Simulation summary

Compound	Case	Theory	Remark	Result
amorphous Al2O3 with 7.2 OH per nm²	reaction Ru(tmm)(CO)3 → Ru(tmm)(CO)2* + CO (Ru(tmm)(CO)3 = tricarbonyl(trimethylenemethane)ruthenium) at a full inhibitor layer of (dimethylamino)trimethylsilane (bound by SiMe3(NMe2) + H* → SiC3H9* + C2H7N; 2.7 per nm²), 1.11 nm² cell, gas at 10 Pa	transition-state theory on optB88-vdW//r²SCAN+rVV10	not checked against measurements; a higher saddle may lie on the way; from a constrained structure, not a true saddle; one patch of a glass that a learned potential made; the slab has a lower form; with estimated vibrations	Arrhenius activation energy of the reaction from the adsorbed state (250 °C) 3.26 eV; log10 of the rate constant of the reaction from the adsorbed state in s⁻¹ (250 °C) -18.1; log10 of the reaction probability per collision (250 °C) -28.4
Cu (111), bare	reaction Si2Cl6 → Si(SiCl3)Cl2* + Cl*, supercell area 0.88 nm², p_gas = 10 Pa	transition-state theory on rev-vdW-DF2//r²SCAN+rVV10	this method missed its lab check on sticking probabilities; a lower, reacted state exists; with estimated vibrations	Arrhenius activation energy of the reaction from the adsorbed state (250 °C) 0.73 eV; log10 of the rate constant of the reaction from the adsorbed state in s⁻¹ (250 °C) 5.7; log10 of the reverse rate constant in s⁻¹ (250 °C) -4.1; log10 of the reaction probability per collision (250 °C) -7.6
amorphous Si3N4, surface groups: 4.3 NH2/nm² + 4.3 NH/nm²	reaction N-H* + SiH3Cl → N-SiH3* + HCl, supercell area 1.16 nm², p_gas = 10 Pa	transition-state theory on optB88-vdW//r²SCAN+rVV10	r2SCAN+rVV10 missed its lab check on sticking probabilities; its edge-sharing tetrahedra may be unusually reactive; one patch of a glass that a learned potential made; the slab has a lower form	Arrhenius activation energy of the reaction from the adsorbed state (250 °C) 0.66 eV; log10 of the rate constant of the reaction from the adsorbed state in s⁻¹ (250 °C) 6.6; log10 of the reaction probability per collision (250 °C) -3.2
amorphous SiO2 with 4.1 OH per nm²	reaction [C4H9O3P]H* + MoF6 → [C4H9O3P]MoF5* + HF at a full inhibitor layer of butylphosphonic acid (bound by BuPO3H2 + OH* → PC4H10O3* + H2O; 3.4 per nm²), less one molecule per cell,, 1.45 nm² cell, gas at 10 Pa	transition-state theory on HSE06-D3(BJ)//r²SCAN+rVV10	not checked against measurements; a higher saddle may lie on the way; from a constrained structure, not a true saddle; one patch of a glass that a learned potential made; the products lie above the transition state; the slab has a lower form; the top may be a constrained point on the way into the layer; with estimated vibrations	Arrhenius activation energy of the reaction from the adsorbed state (400 °C) 0.95 eV; log10 of the rate constant of the reaction from the adsorbed state in s⁻¹ (400 °C) 6.1; log10 of the reaction probability per collision (400 °C) -5.2
Ru (0001), bare	reaction HfCp(NMe2)3 → C11H22HfN3* + H* (by C-H scission; HfCp(NMe2)3 = (cyclopentadienyl)tris(dimethylamido)hafnium) at a full inhibitor layer of butanethiol (bound by BuSH → C4H9S* + ½ H2; 5.7 per nm²), supercell area 1.57 nm², p_gas = 10 Pa	transition-state theory on optB88-vdW//r²SCAN+rVV10	not checked against measurements; a surface atom is drawn up, over an unknown barrier; from a constrained structure, not a true saddle; the inhibitors move aside, over an unknown barrier; with estimated vibrations	Arrhenius activation energy of the reaction from the adsorbed state (250 °C) 5.84 eV; log10 of the rate constant of the reaction from the adsorbed state in s⁻¹ (250 °C) -47.9; log10 of the reaction probability per collision (250 °C) -59.4
W (110), bare	reaction Hf(NMe2)4 → Hf(NMe2)3* + NMe2* (Hf(NMe2)4 = tetrakis(dimethylamido)hafnium) at a full inhibitor layer of butyl(dimethylamino)dimethylsilane (bound by SiMe2(nBu)(NMe2) → SiC8H20N* + ½ H2; 2.0 per nm²), less one molecule per cell,, supercell area 1.48 nm², p_gas = 10 Pa	transition-state theory on rev-vdW-DF2//r²SCAN+rVV10	not checked against measurements; from a constrained structure, not a true saddle; the top may be a constrained point on the way into the layer; with estimated vibrations	Arrhenius activation energy of the reaction from the adsorbed state (250 °C) 0.42 eV; log10 of the rate constant of the reaction from the adsorbed state in s⁻¹ (250 °C) 4.9; log10 of the reverse rate constant in s⁻¹ (250 °C) 2.4; log10 of the forward rate per site in s⁻¹, ignoring the reverse reaction (250 °C) -4.3
Mo (110), bare	reaction FC6H4NH2 → C6H5FN* + H* (by N-H scission), supercell area 1.12 nm², p_gas = 10 Pa	transition-state theory on r²SCAN+rVV10	this method missed its lab check on sticking probabilities	Arrhenius activation energy of the reaction from the adsorbed state (250 °C) 0.73 eV; log10 of the prefactor of the reaction from the adsorbed state in s⁻¹ (250 °C) 13.4; log10 of the rate constant of the reaction from the adsorbed state in s⁻¹ (250 °C) 6.4; log10 of the reverse rate constant in s⁻¹ (250 °C) -0.7; log10 of the reaction probability per collision (250 °C) 0.0
TiN (100), bare	reaction WF6 → WF5* + F* at a full inhibitor layer of aniline (bound by aniline → C6H6N* + ½ H2; 4.5 per nm²), less one molecule per cell,, supercell area 1.78 nm², p_gas = 10 Pa	transition-state theory on rev-vdW-DF2//r²SCAN+rVV10	not checked against measurements; from a constrained structure, not a true saddle; the adsorbed precursor is ionized, so this holds only at about one per cell; the rate leaves out the wait in a deeper state, so may be far too fast; the top may be a constrained point on the way into the layer; with estimated vibrations	Arrhenius activation energy of the reaction from the adsorbed state (400 °C) 0.34 eV; log10 of the rate constant of the reaction from the adsorbed state in s⁻¹ (400 °C) 9.6
amorphous Si2N2O substrate exposing 1.7 NH2, 3.4 OH and 3.4 NH sites per square nanometer	reaction Ru(tmm)(CO)3 → Ru(tmm)(CO)2* + CO (Ru(tmm)(CO)3 = tricarbonyl(trimethylenemethane)ruthenium) at a full inhibitor layer of (dimethylamino)trimethylsilane (bound by SiMe3(NMe2) + H* → SiC3H9* + C2H7N; 2.5 per nm²), less one molecule per cell,, supercell area 1.18 nm², p_gas = 10 Pa	transition-state theory on optB88-vdW//r²SCAN+rVV10	not checked against measurements; its edge-sharing tetrahedra may be unusually reactive; one patch of a glass that a learned potential made; the slab has a lower form; with estimated vibrations	Arrhenius activation energy of the reaction from the adsorbed state (250 °C) 1.78 eV; log10 of the rate constant of the reaction from the adsorbed state in s⁻¹ (250 °C) -3.4; log10 of the reverse rate constant in s⁻¹ (250 °C) 7.9; Arrhenius activation energy of desorption of the gaseous product (250 °C) 0.32 eV; log10 of the rate constant of desorption of the gaseous product in s⁻¹ (250 °C) 10.3; log10 of the reaction probability per collision (250 °C) -14.5
amorphous HfO2 with 6.7 OH per nm²	reaction Ru(tmm)(CO)3 → Ru(tmm)(CO)2* + CO (Ru(tmm)(CO)3 = tricarbonyl(trimethylenemethane)ruthenium) at a full inhibitor layer of (dimethylamino)trimethylsilane (bound by SiMe3(NMe2) + H* → SiC3H9* + C2H7N; 2.5 per nm²), less one molecule per cell,, 1.19 nm² cell, gas at 10 Pa	transition-state theory on ωB97M-V//r²SCAN+rVV10	not checked against measurements; an unconfirmed saddle; one patch of a glass that a learned potential made; the top may be a constrained point on the way into the layer; with estimated vibrations	Arrhenius activation energy of the reaction from the adsorbed state (250 °C) 1.73 eV; log10 of the rate constant of the reaction from the adsorbed state in s⁻¹ (250 °C) -3.5; log10 of the reverse rate constant in s⁻¹ (250 °C) 4.6; log10 of the reaction probability per collision (250 °C) -14.3
bare C54-TiSi2(001)	reaction [C4H9O3P]H* + Hf(NMe2)4 → [C4H9O3P]Hf(NMe2)3* + HNMe2 (Hf(NMe2)4 = tetrakis(dimethylamido)hafnium) at a full inhibitor layer of butylphosphonic acid (bound by BuPO3H2 → PC4H10O3* + H*; 3.8 per nm²), less one molecule per cell,, 1.57 nm² cell, gas at 10 Pa	transition-state theory on r²SCAN+rVV10	not checked against measurements; from a constrained structure, not a true saddle; the slab has a lower form; the true top may be higher; with estimated vibrations	Arrhenius activation energy of the reaction from the adsorbed state (250 °C) 0.20 eV; log10 of the prefactor of the reaction from the adsorbed state in s⁻¹ (250 °C) 8.1; log10 of the rate constant of the reaction from the adsorbed state in s⁻¹ (250 °C) 6.2; log10 of the reaction probability per collision (250 °C) -6.3
Si(100)-(2×1):H with one H per dimer atom	reaction Mo(MeCp)(CO)2(NO) → Mo(MeCp)(CO)(NO)* + CO (Mo(MeCp)(CO)2(NO) = dicarbonyl(methylcyclopentadienyl)(nitrosyl)molybdenum), supercell area 1.18 nm², p_gas = 10 Pa	transition-state theory on r²SCAN+rVV10	this method missed its lab check on sticking probabilities	Arrhenius activation energy of the reaction from the adsorbed state (250 °C) 1.46 eV; log10 of the prefactor of the reaction from the adsorbed state in s⁻¹ (250 °C) 12.7; log10 of the rate constant of the reaction from the adsorbed state in s⁻¹ (250 °C) -1.4; log10 of the reverse rate constant in s⁻¹ (250 °C) 4.6; log10 of the reaction probability per collision (250 °C) -14.7